Simulation summary

| Formula | Space group | Case | Theory | Average volume per atom [Å^3/atom] |
|---|---|---|---|---|
| monoclinic copper cadmium oxide (CuCd4O5) | C2/c, No. 15 | - | r2SCAN+U | 12 |
| triclinic FeSnSe2O6 | P-1, No. 2 | - | r2SCAN+U+rVV10 | 14 |
| rhombohedral ordered BiSb1.5P1.5 | R3m, No. 160 | - | r2SCAN+rVV10 | 26 |
| orthorhombic AgMo(PO4)F2 | P2_12_12_1, No. 19 | - | r2SCAN+rVV10 | 13 |
| triclinic sodium molybdenum rhenium oxide (NaMoRe2O6) | P-1, No. 2 | - | DFT-r2SCAN | 12 |
| tetragonal yttrium oxide (Y4O5) | I4cm, No. 108 | - | DFT-r2SCAN | 17 |
| tetragonal titanium tantalum fluoride (TiTaF7) | I4/mmm, No. 139 | - | r2SCAN+U+rVV10 | 12 |
| Ti2C | P42/nnm | no spin | DFT-r2SCAN | 14 |
| triclinic Ti10TaW2MoN14 | P1, No. 1 | - | DFT-r2SCAN | 10 |
| NiNb2N3 | P-62m | - | DFT-r2SCAN | 11 |
| rhombohedral scandium cobalt nickel arsenide (ScCoNi3As4) | R3m, No. 160 | - | r2SCAN+rVV10 | 15 |
| monoclinic hafnium molybdenum oxide (HfMo2O5) | C2/m, No. 12 | - | DFT-r2SCAN | 12 |
| tetragonal iron molybdenum oxide (Fe7Mo3O18) | P4_2/mcm, No. 132 | - | r2SCAN+U | 12 |
| orthorhombic platinum tin sulfide (PtSnS2) | Cmcm, No. 63 | - | r2SCAN+rVV10 | 21 |
| triclinic W-Co-Al compound W3Co2Al | P-1, No. 2 | - | DFT-r2SCAN | 14 |
| BiAl2O5 | P21/m | - | r2SCAN+rVV10 | 11 |
| tetragonal bismuth copper oxide (BiCu2O3) | I4/mmm, No. 139 | - | r2SCAN+rVV10 | 13 |
| CrHf3N5 | P-6m2 | - | DFT-r2SCAN | 13 |
| tetragonal Mg-Co-Zn compound MgCo3Zn2 | P4/mmm, No. 123 | - | DFT-r2SCAN | 13 |
| hexagonal strontium cobalt oxide (SrCo6O11) | P6_3/mmc, No. 194 | - | r2SCAN+U | 10 |
| rhombohedral copper zirconium oxide (Cu4ZrO4) | R-3m, No. 166 | - | DFT-r2SCAN | 12 |
| tetragonal copper ruthenium sulfide (Cu2RuS3) | I4/mmm, No. 139 | - | r2SCAN+rVV10 | 15 |
| triclinic RbInGeCl6 | P-1, No. 2 | - | DFT-r2SCAN | 29 |
| hexagonal zirconium niobium germanide (Zr3Nb2Ge3) | P6_3/mcm, No. 193 | - | DFT-r2SCAN | 19 |
| rhombohedral strontium titanium hydride (SrTi2H6) | R-3m, No. 166 | - | r2SCAN+rVV10 | 9 |
| cubic hafnium manganese nitride (HfMn3N) | Pm-3m, No. 221 | - | DFT-r2SCAN | 13 |
| orthorhombic magnesium beryllium oxide (Mg3BeO4) | Cmc2_1, No. 36 | - | DFT-HSE06 | 9 |
| trigonal FeV(BO3)2 | P312, No. 149 | - | r2SCAN+U | 9 |
| hexagonal Mn-Bi compound Mn3Bi | P6_3/mmc, No. 194 | - | DFT-r2SCAN | 18 |
| monoclinic zinc gallium nitride (Zn3GaN3) | C2/c, No. 15 | - | DFT-r2SCAN | 12 |
| monoclinic TcClF3 | P2_1/c, No. 14 | - | r2SCAN+rVV10 | 17 |
| Cu4MnFe3In8O20 | Pmm2 | - | r2SCAN+U | 13 |